DFT results

compound; space group; theory; V/N [Å^3/atom]
ZrCu3; P63/mmc; DFT (r2SCAN); 14.5